[DFT-PBEsol] V2HfTa2C5 (010) surface (space group Immm, #71), 6.6 Å thin film: density of states within about 0.2 eV of the Fermi energy = 0.332 states/eV per atom
[DFT-PBEsol] TaMoCo2 (110) surface (space group Pmmm, #47), 8.6 Å thin film: density of states within about 0.2 eV of the Fermi energy = 1.237 states/eV per atom
[r2SCAN+SOC] Sn3Bi2 (space group P-3m1, #164) (remark: doubtful): density of states within about 0.2 eV of the Fermi energy = 0.442 states/eV per atom
[DFT-PBEsol] gamma-MoC (11-20) surface, 4.3 Å thin film: density of states within about 0.2 eV of the Fermi energy = 0.663 states/eV per atom
[PBE+D3(BJ)] HfSnTe3S (space group Pm) (remark: doubtful): density of states within about 0.2 eV of the Fermi energy = 0.276 states/eV per atom
[DFT-r2SCAN] CoFe (space group R-3m), (11-20) surface, 8.9 Å film: density of states within about 0.2 eV of the Fermi energy = 0.900 states/eV per atom, spin polarization near the Fermi level = -67.40 %, maximum local spin moment = 3.201 μB
[WC] fluorite-type CoSi2 (111) surface, 18.6 Å thin film: density of states within about 0.2 eV of the Fermi energy = 0.489 states/eV per atom
[DFT-PBEsol] LiAuCuIn (110) surface (space group F-43m, #216), 8.8 Å thin film: density of states within about 0.2 eV of the Fermi energy = 0.385 states/eV per atom
[DFT-PBE] Ag, (0001) film, ~7 Å thick, outermost Ag replaced by In (remark: doubtful): density of states within about 0.2 eV of the Fermi energy = 0.313 states/eV per atom
[DFT-PBE] ordered Zr0.25Ti1.75N (010) surface (space group Amm2, #38), 10.5 Å thin film: density of states within about 0.2 eV of the Fermi energy = 0.828 states/eV per atom
[DFT-r2SCAN] NiCu2 (010) surface (space group Immm, #71), 10.6 Å thin film: density of states within about 0.2 eV of the Fermi energy = 0.705 states/eV per atom
[PW91] PdNiGeSi (100) surface (space group Pmn2_1, #31), 3.5 Å thin film: density of states within about 0.2 eV of the Fermi energy = 0.507 states/eV per atom
[DFT-PBE] fluorite-type Al2Cu (space group Fm-3m), (110) surface, 12.3 Å film: density of states within about 0.2 eV of the Fermi energy = 0.400 states/eV per atom
[r2SCAN+rVV10] HfZr2N3 (10-10) surface (space group P-3m1, #164), 8.3 Å thin film: density of states within about 0.2 eV of the Fermi energy = 0.456 states/eV per atom
[DFT-PBE] Heusler ScCu2In (110) surface, 6.8 Å thin film: density of states within about 0.2 eV of the Fermi energy = 0.679 states/eV per atom
[r2SCAN+D3(BJ)-ATM+SOC] 6R-TaS2, sheet, 2L: density of states within about 0.2 eV of the Fermi energy = 0.560 states/eV per atom
[DFT-PBE] CoPt2NiSi2 (space group R3m, #160): density of states within about 0.2 eV of the Fermi energy = 0.350 states/eV per atom
[DFT-PBEsol] Heusler TiFe2Sn (space group Fm-3m) (remark: doubtful): density of states within about 0.2 eV of the Fermi energy = 0.136 states/eV per atom
[DFT-PBE] PtSeTe (space group P3m1): density of states within about 0.2 eV of the Fermi energy = 0.316 states/eV per atom, mean carrier speed at the Fermi energy = 5.315 10⁵ m/s
[DFT-PBE] ordered Ta0.5Nb0.5N (100) surface (space group Imm2, #44), 7.4 Å thin film: density of states within about 0.2 eV of the Fermi energy = 0.517 states/eV per atom
[RPBE] Cu2ZrP2 (0001) surface (space group P-3m1, #164), 12.2 Å thin film: density of states within about 0.2 eV of the Fermi energy = 0.179 states/eV per atom
[r2SCAN+D3(BJ)-ATM] MgIn5, (10-10) film, thickness ≈ 10 Å, indexed as {11-20} in the underlying hexagonal cell, Al substituted for the outermost In (remark: doubtful): density of states within about 0.2 eV of the Fermi energy = 0.415 states/eV per atom
[DFT-PBEsol] Ni3Sn4 (001) surface (space group C2/m, #12), 5.0 Å thin film: density of states within about 0.2 eV of the Fermi energy = 0.711 states/eV per atom
[DFT-PBEsol] Mn2CoAu (110) surface (space group P4/mmm, #123), 8.4 Å thin film (remark: not the ground state): density of states within about 0.2 eV of the Fermi energy = 0.612 states/eV per atom, spin polarization near the Fermi level = -31.50 %